Calculated properties

formula	system	functional	remark	overall energy change of reaction from isolated reactants to isolated products [eV]
a-SiO$_2$ (4.1 OH/nm²)	reaction AlH3(NMe3) → AlH3* + NMe3 (AlH3(NMe3) = trihydrido(trimethylamine)aluminium) at a full inhibitor layer of (dimethylamino)trimethylsilane (bound by SiMe3(NMe2) + H* → SiC3H9* + C2H7N; 2.8 per nm²), less one molecule per cell,, 1.45 nm² cell	optB88-vdW//r2SCAN+rVV10	not checked against measurements; one patch of a glass that a learned potential made; the slab has a lower form	0.43